Relaxed structures from a DFT study of As on Al's site in InAlP2 (P-4m2)

They can include metastable forms and reference structures, such as a clean host or a free molecule. Learned potentials proposed many of the starting structures, and made any amorphous part.

A periodic cell (Al11AsIn12P24, charge +1, net moment 1 μB), relaxed in HSE06:
48
Lattice="-4.0164 -8.0328 -5.6938 4.0164 -8.0328 5.6938 -8.0328 4.0164 5.6938" pbc="T T T"
Al -6.043 -6.025 -2.818
As -2.008 -6.024 -2.826
P -6.028 -8.038 -1.555
P -6.022 -4.007 -1.551
P -2.011 -12.059 -1.539
P -2.014 -8.101 -1.522
P -2.011 -3.945 -1.52
In -4.052 -8.033 0.019
In -8.048 -4.055 -0.023
In -4.045 -4.019 0.023
P -0.024 -14.057 1.514
P -8.032 -6.03 1.546
P -8.009 -2.006 1.511
P -4.014 -10.045 1.55
P -0.006 -10.038 1.556
P -4.015 -6.026 1.555
P 0 -6.027 1.566
P -4.026 -2.001 1.552
P -0.011 -2.008 1.557
Al -6.027 -10.038 2.831
Al -2.016 -10.031 2.849
Al -10.042 -6.07 2.818
Al -6.027 -6.021 2.841
Al -2.012 -6.025 2.855
Al -6.013 -2.008 2.879
Al -2.019 -2.015 2.85
P -6.022 -12.048 4.121
P -6.022 -8.031 4.125
P -2.003 -8.033 4.148
P -6.025 -4.022 4.143
P -2.008 -4.018 4.14
P -6.028 0.007 4.142
P 2.005 -8.021 4.155
In -8.015 -7.996 5.671
In -4.026 -7.99 5.671
In -0.002 -8.029 5.699
In -8.004 -4.006 5.712
In -4.01 -4.008 5.689
In -0.007 -4.013 5.693
In -8.005 -0.011 5.717
In -4.019 -0.007 5.692
In -8.015 3.98 5.669
P -4.011 -6.014 7.243
P 0.009 -6.021 7.24
P -4.019 -2.007 7.241
Al -6.021 -5.977 8.513
Al -2.001 -6.027 8.529
Al -6.014 -2.007 8.548

A periodic cell (Al11AsIn12P24), relaxed in HSE06:
48
Lattice="-4.0164 -8.0328 -5.6938 4.0164 -8.0328 5.6938 -8.0328 4.0164 5.6938" pbc="T T T"
Al -6.051 -6.03 -2.847
As -2.004 -6.025 -2.809
P -6.028 -8.034 -1.55
P -6.025 -4.024 -1.559
P -2.011 -12.081 -1.547
P -2.016 -8.182 -1.495
P -2.019 -3.865 -1.495
In -4.034 -8.049 0.016
In -8.029 -4.036 -0.013
In -4.035 -3.993 0.016
In 0.003 -3.998 0.011
In -0.005 -0.022 -0.007
P -0.073 -14.061 1.497
P -8.028 -6.03 1.548
P -4.009 -6.021 1.537
P 0.001 -6.024 1.53
P -7.943 -2.001 1.485
P -4.028 -10.054 1.56
P -0.001 -10.048 1.554
P -4.002 -1.99 1.56
P 0.011 -2.004 1.563
Al -2.013 -10.044 2.844
Al 1.997 -9.979 2.844
Al -10.034 -6.084 2.845
Al -6.016 -6.023 2.84
Al -1.998 -6.022 2.835
Al -1.994 -2.008 2.849
Al -6.033 -10.047 2.852
Al -5.997 -1.998 2.857
P -6.03 -12.052 4.148
P -6.022 -8.031 4.139
P -2 -8.029 4.127
P 1.999 -8 4.15
P -6.022 -4.016 4.139
P -2.004 -4.018 4.139
P -6.03 0.008 4.148
In -8.03 -8.019 5.682
In -4.005 -8.004 5.678
In -0.006 -8.027 5.695
In -8.021 -4.032 5.7
In -4.011 -4.01 5.688
In 0 -4.02 5.695
In -4.016 -0.001 5.692
P -4.03 -6.011 7.241
P -0.026 -6.024 7.244
P -4.017 -2.006 7.238
Al -2.026 -6.022 8.538
Al -6.025 -2.009 8.536

A periodic cell (Al11AsIn12P24, charge -1, net moment 1 μB), relaxed in HSE06:
48
Lattice="-4.0164 -8.0328 -5.6938 4.0164 -8.0328 5.6938 -8.0328 4.0164 5.6938" pbc="T T T"
Al -6.144 -6.018 -2.855
P -2.009 -12.101 -1.551
P -2.018 -8.206 -1.576
P -6.026 -8.028 -1.558
P -6.048 -4.01 -1.562
P -2.029 -3.833 -1.581
In -0.034 -16.035 0.027
In -0.012 -12.055 0.015
In -8.02 -8.019 -0.003
In -4 -8.041 -0.032
In -8.017 -3.982 0.035
In -4.015 -3.987 -0.036
P -4.041 -10.035 1.546
P -0.024 -10.025 1.531
P -7.999 -6.022 1.549
P -3.999 -6.015 1.507
P -0.004 -6.024 1.475
P -7.838 -1.975 1.546
P -3.924 -1.989 1.53
P 0.048 -2.009 1.528
P -0.185 -14.041 1.552
Al -2.027 -10.032 2.836
Al 1.968 -9.929 2.831
Al -10.015 -6.12 2.835
Al -5.992 -6.023 2.846
Al -1.988 -6.012 2.806
As -10.043 -1.984 2.84
Al -5.9 -1.984 2.838
Al -1.941 -1.995 2.826
Al -6.035 -10.039 2.863
P -2.012 -8.009 4.117
P 1.99 -7.963 4.141
P -5.996 -4.003 4.129
P -1.995 -4.008 4.119
P -6.016 0.016 4.149
P -6.036 -12.024 4.194
P -6.015 -8.032 4.167
In -8.048 -4.035 5.635
In -8.063 0.023 5.645
In -3.99 -8.016 5.714
In -0.014 -8.012 5.686
In -3.995 -4.007 5.682
In 0 -4.011 5.687
P -4.051 -5.993 7.246
P -0.108 -6.01 7.237
P -4.015 -2 7.23
Al -6.04 -2.001 8.511
Al -2.067 -5.997 8.566

A periodic cell (Al11AsIn12P24, charge -2), relaxed in HSE06:
48
Lattice="-4.0164 -8.0328 -5.6938 4.0164 -8.0328 5.6938 -8.0328 4.0164 5.6938" pbc="T T T"
Al -1.988 -10.052 -2.753
Al -6.182 -6.061 -2.847
P -2.01 -8.018 -1.682
P -1.999 -12.085 -1.556
P -6.051 -4.038 -1.567
P -6.017 -8.051 -1.523
P -2.031 -3.815 -1.494
In -3.903 -8.092 -0.082
In -0.099 -8.092 -0.103
In -3.988 -12.062 0
In 0.011 -12.06 0.043
In -8.01 -8.026 0.034
In -4.046 -4.037 0.002
In -0.009 -4.026 0.005
In -0.062 0.01 0.034
In -8.001 -3.995 0.064
P -0.304 -14.052 1.501
P -0.039 -10.024 1.541
P -3.995 -6.078 1.512
P 0.009 -6.076 1.478
P -7.72 -1.986 1.517
P -3.895 -2.007 1.537
P 0.069 -2.016 1.55
P -4.045 -10.051 1.553
P -8.017 -6.029 1.581
As -10.055 -1.328 2.388
Al -2.032 -10.036 2.844
Al 1.956 -9.989 2.82
Al -5.989 -6.037 2.844
Al -1.975 -6.03 2.799
Al 1.985 -6.019 2.841
Al -1.92 -2.008 2.842
Al -6.034 -10.057 2.876
Al -5.857 -2.021 2.863
P -6.022 -8.043 4.147
P -2.032 -8.01 4.115
P 1.981 -7.993 4.122
P -1.984 -4.031 4.133
P -6.034 -12.039 4.223
P -5.999 -4.033 4.162
P -6.009 -0.008 4.176
In -4.032 -8.04 5.742
In -0.026 -8.036 5.673
In -3.989 -4.026 5.698
P -0.141 -6.035 7.24
P -4.047 -6.01 7.263
P -4.018 -2.018 7.251
Al -2.076 -6.013 8.593

A periodic cell (Al11AsIn12P24, charge +2), relaxed in DD-RSH-CAM:
48
Lattice="-4.0164 -8.0328 -5.6938 4.0164 -8.0328 5.6938 -8.0328 4.0164 5.6938" pbc="T T T"
As -2.01 -6.023 -2.85
Al -6.04 -6.021 -2.791
P -6.031 -8.04 -1.562
P -2.013 -7.988 -1.556
P -2.008 -12.035 -1.544
P -2.013 -4.057 -1.549
P -6.028 -3.995 -1.546
In -4.073 -8.008 0.026
In -8.065 -4.066 -0.029
In -4.067 -4.043 0.038
P 0.033 -14.057 1.545
P -4.001 -10.033 1.537
P -8.037 -6.027 1.545
P -8.076 -2.006 1.547
P -4.039 -2.01 1.543
P -0.027 -2.017 1.54
P -0.013 -10.028 1.55
P -4.021 -6.027 1.578
P -0.003 -6.022 1.596
Al -6.017 -10.033 2.819
Al -10.049 -6.046 2.791
Al -6.037 -6.02 2.847
Al -2.018 -10.023 2.851
Al -2.019 -6.025 2.878
Al -6.016 -2.018 2.898
Al -2.033 -2.022 2.852
P -6.017 -12.047 4.099
P -6.028 -8.032 4.115
P -6.026 -4.025 4.145
P -2.011 -4.015 4.145
P -6.017 0.002 4.132
P -2.009 -8.04 4.16
P 2.01 -8.047 4.153
In -8.009 -7.977 5.663
In -4.043 -7.977 5.663
In 0.002 -8.032 5.701
In -7.981 -3.975 5.727
In -4.008 -4.004 5.699
In -0.005 -4.01 5.692
In -7.975 -0.039 5.72
In -4.015 -0.014 5.698
In -7.999 3.964 5.653
P -4 -6.021 7.245
P 0.037 -6.021 7.236
P -4.018 -2.007 7.251
Al -6.013 -6.004 8.49
Al -1.982 -6.032 8.524
Al -6.006 -2.008 8.556

A periodic cell (Al11AsIn12P24, charge +1, net moment 1 μB), relaxed in DD-RSH-CAM with forces of up to 0.11 eV/Å left:
48
Lattice="-4.0164 -8.0328 -5.6938 4.0164 -8.0328 5.6938 -8.0328 4.0164 5.6938" pbc="T T T"
Al -6.043 -6.025 -2.818
As -2.008 -6.025 -2.825
P -6.029 -8.038 -1.56
P -6.022 -4.008 -1.556
P -2.011 -12.059 -1.544
P -2.014 -8.102 -1.528
P -2.011 -3.945 -1.525
In -4.051 -8.032 0.02
In -8.047 -4.054 -0.022
In -4.044 -4.019 0.025
P -0.025 -14.056 1.518
P -8.01 -2.005 1.515
P -4.014 -10.044 1.554
P -0.007 -10.037 1.559
P -8.033 -6.029 1.55
P -4.016 -6.026 1.558
P -0.001 -6.026 1.57
P -4.027 -2.001 1.556
P -0.012 -2.008 1.56
Al -6.027 -10.039 2.832
Al -2.016 -10.032 2.85
Al -10.042 -6.071 2.819
Al -6.027 -6.022 2.841
Al -2.012 -6.026 2.855
Al -6.013 -2.009 2.88
Al -2.02 -2.016 2.851
P -6.022 -12.049 4.115
P -6.022 -8.032 4.119
P -2.003 -8.034 4.142
P 2.005 -8.021 4.15
P -6.025 -4.023 4.138
P -2.008 -4.018 4.135
P -6.028 0.006 4.136
In -8.014 -7.995 5.672
In -4.025 -7.989 5.672
In -0.001 -8.028 5.7
In -8.003 -4.005 5.713
In -4.009 -4.007 5.69
In -0.006 -4.012 5.694
In -8.004 -0.01 5.718
In -4.017 -0.006 5.693
In -8.013 3.981 5.67
P -4.012 -6.013 7.247
P 0.009 -6.02 7.244
P -4.02 -2.007 7.245
Al -6.021 -5.978 8.514
Al -2.001 -6.027 8.53
Al -6.014 -2.007 8.549

A periodic cell (Al11AsIn12P24), relaxed in DD-RSH-CAM:
48
Lattice="-4.0164 -8.0328 -5.6938 4.0164 -8.0328 5.6938 -8.0328 4.0164 5.6938" pbc="T T T"
Al -6.064 -6.032 -2.848
As -2.004 -6.028 -2.814
P -6.024 -8.032 -1.555
P -6.014 -4.025 -1.573
P -2.011 -12.081 -1.55
P -2.018 -8.174 -1.512
P -2.02 -3.876 -1.515
In -4.032 -8.052 0.017
In -8.019 -4.034 -0.023
In -4.032 -3.994 0.016
In -0.001 -3.994 0.012
In -0.01 -0.025 -0.004
P -0.084 -14.064 1.51
P -4.01 -6.023 1.545
P 0 -6.024 1.535
P -7.936 -2.002 1.493
P -4.03 -10.056 1.568
P -0.003 -10.05 1.563
P -8.022 -6.022 1.551
P -3.999 -1.991 1.569
P 0.013 -2.002 1.58
Al -2.015 -10.043 2.844
Al 1.996 -9.976 2.842
Al -10.026 -6.086 2.844
Al -6.015 -6.023 2.843
Al -1.998 -6.023 2.834
Al -6.035 -10.045 2.852
Al -5.993 -1.999 2.861
Al -1.994 -2.007 2.852
P -6.032 -12.049 4.143
P -6.02 -8.032 4.134
P -1.998 -8.028 4.12
P 1.997 -7.997 4.141
P -6.023 -4.016 4.135
P -2.007 -4.019 4.13
P -6.033 0.007 4.145
In -8.028 -8.021 5.685
In -4.002 -8.003 5.678
In -0.005 -8.028 5.696
In -8.025 -4.034 5.701
In -4.01 -4.012 5.688
In -0.003 -4.018 5.692
In -4.017 0.002 5.693
P -0.035 -6.021 7.246
P -4.018 -2.006 7.243
P -4.029 -6.011 7.251
Al -2.027 -6.022 8.544
Al -6.026 -2.006 8.535

A periodic cell (Al11AsIn12P24, charge -1, net moment 1 μB), relaxed in DD-RSH-CAM:
48
Lattice="-4.0164 -8.0328 -5.6938 4.0164 -8.0328 5.6938 -8.0328 4.0164 5.6938" pbc="T T T"
Al -6.143 -6.018 -2.856
P -2.008 -12.101 -1.556
P -2.019 -8.203 -1.583
P -6.026 -8.027 -1.565
P -6.049 -4.01 -1.568
P -2.031 -3.838 -1.589
In -0.033 -16.037 0.027
In -0.01 -12.053 0.015
In -4.015 -12.044 -0.007
In -8.02 -8.019 -0.003
In -4.002 -8.04 -0.031
In -8.018 -3.984 0.035
In -4.017 -3.988 -0.036
P -0.025 -10.025 1.537
P -3.998 -6.015 1.513
P -0.004 -6.025 1.48
P -3.925 -1.99 1.536
P 0.049 -2.01 1.534
P -0.179 -14.041 1.559
P -4.042 -10.034 1.551
P -7.999 -6.021 1.556
P -7.844 -1.974 1.552
Al -2.028 -10.032 2.836
Al 1.966 -9.929 2.833
Al -10.014 -6.12 2.836
Al -5.991 -6.023 2.847
Al -1.988 -6.012 2.807
As -10.042 -1.986 2.842
Al -5.901 -1.983 2.838
Al -1.94 -1.996 2.826
Al -6.036 -10.039 2.863
P -2.012 -8.01 4.111
P 1.99 -7.963 4.137
P -5.996 -4.002 4.123
P -1.994 -4.008 4.113
P -6.016 0.016 4.144
P -6.036 -12.024 4.188
P -6.014 -8.032 4.161
In -8.047 -4.034 5.634
In -8.062 0.022 5.645
In -3.99 -8.014 5.714
In -0.014 -8.012 5.686
In -3.995 -4.007 5.681
P -0.109 -6.01 7.243
P -4.016 -2 7.235
P -4.053 -5.992 7.253
Al -6.04 -2.001 8.512
Al -2.067 -5.997 8.566

A periodic cell (Al11AsIn12P24, charge -2), relaxed in DD-RSH-CAM with forces of up to 0.10 eV/Å left:
48
Lattice="-4.0164 -8.0328 -5.6938 4.0164 -8.0328 5.6938 -8.0328 4.0164 5.6938" pbc="T T T"
Al -6.187 -6.063 -2.846
Al -1.986 -10.05 -2.748
P -2.011 -8.004 -1.703
P -1.993 -12.085 -1.56
P -6.053 -4.038 -1.574
P -6.016 -8.051 -1.527
P -2.031 -3.817 -1.503
In -3.899 -8.092 -0.086
In -0.104 -8.092 -0.109
In -3.986 -12.062 -0.001
In 0.016 -12.061 0.046
In -8.01 -8.025 0.035
In -4.049 -4.039 0.001
In -0.008 -4.027 0.005
In -0.061 0.008 0.035
In -8.001 -3.995 0.066
P -0.304 -14.053 1.512
P -0.041 -10.021 1.545
P -3.994 -6.081 1.516
P 0.009 -6.08 1.482
P -7.72 -1.986 1.529
P -3.891 -2.009 1.542
P -4.046 -10.049 1.556
P -8.018 -6.029 1.589
P 0.073 -2.018 1.556
As -10.056 -1.334 2.39
Al -2.034 -10.035 2.845
Al 1.954 -9.987 2.82
Al -5.988 -6.037 2.843
Al -1.974 -6.031 2.8
Al 1.985 -6.018 2.843
Al -1.916 -2.008 2.842
Al -6.035 -10.057 2.874
Al -5.852 -2.022 2.865
P -6.022 -8.043 4.139
P -2.036 -8.01 4.112
P 1.981 -7.993 4.116
P -1.982 -4.031 4.127
P -6.034 -12.037 4.219
P -6 -4.034 4.157
P -6.008 -0.008 4.17
In -4.035 -8.041 5.744
In -0.027 -8.036 5.673
In -3.988 -4.026 5.698
P -0.145 -6.036 7.245
P -4.049 -6.01 7.27
P -4.019 -2.019 7.256
Al -2.078 -6.013 8.595
